DFT results

Zn₂Sn₂Sb₃P in #5 by AMSET without the carriers' screening of phonons (r2SCAN's bands fitted to HSE06's, with spin-orbit coupling) -> S (AMSET, p = 10¹⁹ cm⁻³, T = 300 K) 172 μV K⁻¹, intrinsic hole–polar-phonon scattering rate at 300 K 6.1 per ps, fraction of hole scattering due to polar phonons in the pure crystal at 300 K 82 %
Li2CdGeS4 in Pmn21, temperature: 300, bands: hse06, carriers: holes, doping: 19 by AMSET without the carriers' screening of phonons (r2SCAN's bands fitted to HSE06's, with spin-orbit coupling) -> S (AMSET, p = 10¹⁹ cm⁻³, T = 300 K) 334 μV K⁻¹
Sc₂SeS₂ in #70, temperature: 300, bands: hse06, carriers: holes, doping: 19 by AMSET (r2SCAN's bands fitted to HSE06's, with spin-orbit coupling) -> S (AMSET, p = 10¹⁹ cm⁻³, T = 300 K) 190 μV K⁻¹, peak thermoelectric power factor (PF) for holes calculated with AMSET at 300 K 6.2 μW/(cm K²), peak thermoelectric power factor (PF) for holes along the most favorable axis calculated with AMSET at 300 K 10.2 μW/(cm K²), AMSET peak σS² along the most favorable axis divided by σS² along the least favorable axis at equal p-type doping and 300 K 3.3, dimensionless figure of merit at 300 K, optimized over hole concentration, for an assumed phonon thermal conductivity 0.14
wurtzite-stannite Cu₂HgGeS₄, temperature: 300, bands: hse06, carriers: holes, doping: 19 by AMSET without the carriers' screening of phonons (r2SCAN's bands fitted to HSE06's, with spin-orbit coupling) -> S (AMSET, p = 10¹⁹ cm⁻³, T = 300 K) 356 μV K⁻¹
CdGaSbS in #31, temperature: 300, bands: hse06, carriers: holes, doping: 19 by AMSET without the carriers' screening of phonons (r2SCAN's bands fitted to HSE06's, with spin-orbit coupling) -> S (AMSET, p = 10¹⁹ cm⁻³, T = 300 K) 253 μV K⁻¹
AgZn₂GaO₄ in #121 by AMSET without the carriers' screening of phonons (r2SCAN's bands fitted to HSE06's, with spin-orbit coupling) -> S (AMSET, p = 10¹⁹ cm⁻³, T = 300 K) 494 μV K⁻¹, hole drift mobility along the second-best axis at T = 300 K from AMSET 4 cm²/(V s), intrinsic hole–polar-phonon scattering rate at 300 K 129.2 per ps, fraction of hole scattering due to polar phonons in the pure crystal at 300 K 69 %, AMSET peak σS² along the most favorable axis divided by σS² along the least favorable axis at equal p-type doping and 300 K 3.1, peak thermoelectric power factor (PF) for holes along the most favorable axis calculated with AMSET at 300 K 5.0 μW/(cm K²)